Computed values

- trimethylsilylated α-cristobalite SiO2(101) (2.4 OSiMe3/nm², 2.4 OH/nm²), C atom (in a molecule with no bond to the surface; bonded to H and 2 C; one of 5 alike) of intact adsorbed aniline, adsorbed at a surface density of 0.61 × 10¹⁴ per cm²: r2SCAN ΔSCF on r2SCAN+rVV10 geometries (remark: not checked against measurements; one of several forms of this termination) C 1s XPS binding-energy shift w.r.t. C bonded to H and 2 C in gas-phase benzenamine, averaged over 5 such atoms -0.81 eV, initial-state part of the C 1s shift (relative to C bonded to H and 2 C in gaseous aniline, a mean over 5 such atoms) 0.03 eV, final-state (screening) part of the C 1s shift (relative to C bonded to H and 2 C in gaseous aniline, a mean over 5 such atoms) -0.84 eV